Simulation summary

Calculations on monoclinic Ca6La4Y2O15 in C2/m with r2SCAN yield a magnetic moment of 0.00 μB/atom. Calculations on orthorhombic AgMo(PO4)F2 in P2_12_12_1 with r2SCAN+rVV10 yield a magnetic moment of 0.22 μB/atom. Calculations on orthorhombic Mg3NiSb in Pnma with r2SCAN+rVV10 yield a magnetic moment of 0.00 μB/atom. Calculations on tetragonal SnSi2O5 in I4_1/amd with r2SCAN+rVV10 yield a magnetic moment of 0.00 μB/atom.